{"formula": "lutetium scandate (LuScO3)", "sg": "No. 161", "xc": "GGA-PBEsol", "calculated band gap [eV]": 4.45}
{"formula": "CaPb4Te5", "sg": "No. 166", "xc": "evGW@r²SCAN", "calculated band gap [eV]": 1.39}
{"formula": "paraguanajuatite (bismuth triselenide)", "case": "uniaxially strained by +3% along [1-100]", "xc": "rMGGAC", "calculated band gap [eV]": 0.99, "expt.": "unstrained Bi2Se3 (rhombohedral, R-3m): band gap = 0.3 eV (single crystal)"}
{"formula": "Ni3Pd3Fe2", "sg": "No. 47", "case": "biaxially strained by -2% in the (001) plane", "xc": "HSE", "calculated band gap [eV]": 0.00}
{"formula": "Sn2Cu5Ni", "sg": "No. 25", "xc": "HSE", "calculated band gap [eV]": 0.00}
{"formula": "NiAgPd2In2", "sg": "P3m1", "case": "+2% biaxial strain in the (11-20) plane, other dimensions held", "xc": "HSE", "calculated band gap [eV]": 0.00}
{"formula": "Sn4Ni", "sg": "No. 152", "xc": "HSE", "calculated band gap [eV]": 0.00}
{"formula": "HgBe4Te5", "sg": "No. 119", "xc": "HSE", "calculated band gap [eV]": 1.94}